Simulation summary

- TiPd6Al2 intermetallic in C2/m: DFT-r2SCAN number of 3d electrons per titanium atom in filled states 2.7, EF-referenced center of mass of the occupied Ti 3d partial DOS -2.81 eV, number of 4d electrons per palladium atom in filled states 9.3, EF-referenced center of mass of the occupied Pd 4d partial DOS -3.37 eV, number of 3p electrons per aluminum atom in filled states 2.2, EF-referenced center of mass of the occupied Al 3p partial DOS -3.62 eV
- V5Mo4Fe in P4/mmm: DFT-r2SCAN number of 3d electrons per vanadium atom in filled states 3.9, EF-referenced center of mass of the occupied V 3d partial DOS -1.78 eV, number of 4d electrons per molybdenum atom in filled states 5.4, EF-referenced center of mass of the occupied Mo 4d partial DOS -2.25 eV, number of 3d electrons per iron atom in filled states 6.7, EF-referenced center of mass of the occupied Fe 3d partial DOS -2.82 eV